Computed values

compound	symmetry	method	calculated electronic band gap [eV]
FeAlTiO5 (iron aluminum titanium oxide)	C2/m	r²SCAN+U	2.63